Computed values

Ta3TiCr2Pt2 (I4mm, No. 107) | DFT (LDA) | DOS within ~0.2 eV of E_F: 0.779 states/eV per atom
rutile VO2 (P42/mnm), +0.75% shear strain between [110] and [001] | DFT-PBEsol | DOS within ~0.2 eV of E_F: 0.503 states/eV per atom | spin polarization around the Fermi energy: 83.09 % | largest local magnetic moment (spin contribution): 0.800 μB | energy relative to the unstrained structure: 0.228 meV/atom | shear component of the stress tensor: 1.011 GPa
Y5NiSe4 (I4/m, No. 87), +2.4% biaxial strain in the (001) plane | r2SCAN+rVV10 | DOS within ~0.2 eV of E_F: 0.720 states/eV per atom | energy relative to the unstrained structure: 13.94 meV/atom | average in-plane stress (σ_xx + σ_yy)/2 (tensile > 0): 3.589 GPa
AgCuAu3Sn3 (P3m1), +3% biaxial strain in the (10-10) plane, other dimensions held | vdW-DF2 | DOS within ~0.2 eV of E_F: 0.379 states/eV per atom
Cu4Si (I4/m, No. 87), -1% uniaxial strain along [110] | hybrid DFT (HSE06) | DOS within ~0.2 eV of E_F: 0.182 states/eV per atom
Mg2Cd2ZnTe5 (R3m, No. 160) | DFT (r2SCAN) | DOS within ~0.2 eV of E_F: 0.289 states/eV per atom
Mg4ZrAg5 (P4/mmm, No. 123), +1% biaxial strain in the (110) plane, other dimensions held | DFT (LDA) | DOS within ~0.2 eV of E_F: 0.491 states/eV per atom
Sc4InSnC2 (P-6m2, No. 187), on the lattice of Ti4InSnC2 | r2SCAN+SOC | DOS within ~0.2 eV of E_F: 0.271 states/eV per atom
Cs2CuCl3Br (I4mm, No. 107) | r2SCAN+D3(BJ) | DOS within ~0.2 eV of E_F: 0.493 states/eV per atom
Sn2Te3 (R-3m, No. 166), -1.5% biaxial strain in the (0001) plane | DFT (LDA) | DOS within ~0.2 eV of E_F: 0.408 states/eV per atom | energy relative to the unstrained structure: 2.318 meV/atom | average in-plane stress (σ_xx + σ_yy)/2 (tensile > 0): -0.901 GPa
TaTiRu2 (Pmma, No. 51), +0.5% biaxial strain in the (010) plane | DFT (r2SCAN) | DOS within ~0.2 eV of E_F: 0.574 states/eV per atom | energy relative to the unstrained structure: 0.748 meV/atom | average in-plane stress (σ_xx + σ_yy)/2 (tensile > 0): 1.895 GPa
NiAl (R-3m) | DFT (LDA) | DOS within ~0.2 eV of E_F: 0.395 states/eV per atom | ⟨v_F⟩: 6.380 10⁵ m/s